Simulation summary

As₂BiGa₄N (I4̄2m) by DFT-PBEsol → E_form -0.2 eV atom⁻¹
SrCdS2O8 (P-3m1) by DFT (r2SCAN) → E_form -1.9 eV atom⁻¹